transition-state theory on r2SCAN+rVV10 (no better than guessing on published processes) gives the initial uptake of (cyclopentadienyl)trimethoxohafnium after the inhibitor aniline (100 Pa; a full layer wherever it stays) on W(110) (bare) against a-Si3N4 terminated by NH2 at 4.3 per nm² and NH at 4.3 per nm² (gas-phase precursor at a pressure of 10 Pa) (remark: this method missed its lab check on sticking probabilities; first steps on ideal surfaces, not a film's selectivity; one patch of a glass that a learned potential made; the slab has a lower form; this approach missed its lab check on selectivity; uptake on W(110) is rough) a log10 of the uptake rate on W(110) over that on Si3N4 (150 °C) of 0.2, a log10 of the uptake rate on W(110) over that on Si3N4 (250 °C) of -0.8 and a log10 of the uptake rate on W(110) over that on Si3N4 (350 °C) of -1.2.